First-principles data

TiBr4 adsorbed on the clean, buckled-dimer Ge(100)-p(2×2) surface, coverage 0.78 per nm², intact by r²SCAN+rVV10 -> shortest bond from adsorbate Br to surface Ge 2.62 Å, shortest bond from adsorbate Ti to surface Ge 2.58 Å, largest change in Br-Ti bond length on adsorption 0.344 Å